amorphous In-Zn-O with In:Zn = 1:2, Zn atom (bonded to 4 O at 1.97 to 2.07 Å), defect-free, quenched sample 3; r²SCAN (remark: such values missed their lab check; a learned potential made the glass); quadrupole coupling C_Q of ⁶⁷Zn: 19.8 MHz; field-gradient asymmetry η: 0.41
amorphous Ga-Zn-O with Ga:Zn = 1:2, Zn atom (bonded to 4 O at 1.91 to 2.09 Å), defect-free, quenched sample 5; HSE06 on r2SCAN geometries (remark: such values missed their lab check; a learned potential made the glass); quadrupole coupling C_Q of ⁶⁷Zn: -14.3 MHz
amorphous Ga-Zn oxide (Ga:Zn = 1:5), Zn atom (bonded to 4 O; 3.92 Å from the defect) at interstitial H (charge +1; as a hydroxyl; nearest metals Zn at 2.4 Å, Zn at 2.4 Å, Zn at 2.5 Å, Zn at 2.6 Å and Zn at 2.8 Å); HSE06 on r2SCAN geometries (remark: such values missed their lab check; a learned potential made the glass; includes a lasting rearrangement of the glass; the sign means little, as η is near 1); quadrupole coupling C_Q of ⁶⁷Zn: -18.8 MHz
amorphous In-Zn-O with In:Zn = 1:3, Zn atom (with a share of the trapped electrons; neighbours O at 1.91, 1.99 and 1.99 Å; nearest metal In at 2.62 Å; 4.74 Å from the defect) at interstitial H (charge -1; as a hydroxyl; nearest metals Zn at 2.3 Å, Zn at 2.5 Å, Zn at 2.7 Å, In at 2.7 Å and In at 2.7 Å); LAK on r2SCAN geometries (remark: such values missed their lab check; a learned potential made the glass; it may ionize in a larger cell; metals trap two of the electrons, and in HSE06 such forms are almost never as stable as charge +1; the sign means little, as η is near 1); quadrupole coupling C_Q of ⁶⁷Zn: 20.5 MHz; field-gradient asymmetry η: 0.89
amorphous InGaZnO$_{4}$ generated with a cooling rate of 3 K/ps, Zn atom (neighbours O at 1.90, 1.94, 1.98 and 2.06 Å; nearest metal Ga at 2.74 Å; 2.34 Å from the defect) at interstitial H (charge +1; as a hydroxyl; nearest metals Zn at 2.3 Å, Zn at 2.4 Å, Zn at 2.5 Å, Ga at 2.6 Å and In at 2.9 Å); LAK on r2SCAN geometries (remark: such values missed their lab check; a learned potential made the glass; includes a lasting rearrangement of the glass); quadrupole coupling C_Q of ⁶⁷Zn: 22.9 MHz; field-gradient asymmetry η: 0.68
amorphous In-Zn-O with In:Zn = 1:5, Zn atom (bonded to 4 O at 1.94 to 2.02 Å) (the lower in coupling of 2 such), defect-free, quenched sample 4; r²SCAN (remark: such values missed their lab check; a learned potential made the glass); quadrupole coupling C_Q of ⁶⁷Zn: -13.0 MHz; field-gradient asymmetry η: 0.67
amorphous Ga-Zn-O with Ga:Zn = 1:1, Zn atom (bonded to 4 O; to 3 O without the defect; 3.94 Å from the defect) at an O vacancy with one H 3.9 Å away (charge -1; as H on metal; the missing O was bonded to 3 Ga; the metals nearest to the vacant site are Ga at 1.3 Å, Ga at 1.5 Å, Zn at 1.8 Å, Zn at 3.2 Å and Zn at 3.3 Å); r²SCAN (remark: such values missed their lab check; a learned potential made the glass; metals trap two of the electrons); quadrupole coupling C_Q of ⁶⁷Zn: 31.7 MHz; field-gradient asymmetry η: 0.18
amorphous In-Zn oxide (In:Zn = 2:1), Zn atom (bonded to 4 O at 1.92 to 2.09 Å), defect-free, quenched sample 4; r²SCAN (remark: such values missed their lab check; a learned potential made the glass); quadrupole coupling C_Q of ⁶⁷Zn: 32.1 MHz; field-gradient asymmetry η: 0.28
amorphous mixed oxide of indium, gallium and zinc in the atomic proportions 2:1:3, Zn atom (bonded to 4 O at 1.89 to 2.04 Å), defect-free, quenched sample 6; r²SCAN (remark: such values missed their lab check; a learned potential made the glass); quadrupole coupling C_Q of ⁶⁷Zn: -20.5 MHz; field-gradient asymmetry η: 0.81
amorphous Ga-Zn-O with Ga:Zn = 2:1, Zn atom (with a share of the trapped electrons; neighbours O at 2.02 and 2.14 Å; H at 1.75 Å; nearest metal Ga at 2.42 Å; 1.16 Å from the defect) at an O vacancy with one H 2.3 Å away (charge -1; as H on metal; the missing O was bonded to 2 Ga and 1 Zn; the metals nearest to the vacant site are Zn at 1.2 Å, Ga at 1.7 Å, Ga at 2.5 Å, Ga at 3.0 Å and Ga at 3.1 Å); r²SCAN (remark: such values missed their lab check; a learned potential made the glass; metals trap two of the electrons); quadrupole coupling C_Q of ⁶⁷Zn: 19.5 MHz; field-gradient asymmetry η: 0.86